Pb₂CdS₃ (space group P-3m1); DFT (PBE); lowest zone-centre optic mode frequency (negative when imaginary) 44.93 cm-1